Simulation summary

Q: What does HSE06 give for Ba1 Ca2 F6 (Immm, No. 71)?
A: The volume is 15.7 Å³ per atom.

Task: estimate the r2SCAN result for Ir3 Rh1 S6 (Pc, No. 7).
Answer: total magnetic moment per atom 0.00 μ_B/atom

Q: What does r2SCANh give for Cs1 O8 P2 Ru1 (C2/m, No. 12)?
A: The largest site-resolved magnetic moment is 1.54 μ_B, the saturation magnetisation μ_0M_s is 0.00 T and the magnetic energy difference ΔE = E_other − E_FM (lowest-energy other order) is -46 meV per magnetic atom.

Task: estimate the PBE result for vacancy-ordered double perovskite Cs2WBr6.
Answer: largest site-resolved magnetic moment 1.29 μ_B, saturation magnetisation μ_0M_s 0.07 T, abs((N_↑ − N_↓)/(N_↑ + N_↓)) at E_F 100 % and magnetic energy difference ΔE = E_other − E_FM (lowest-energy other order) 26 meV per magnetic atom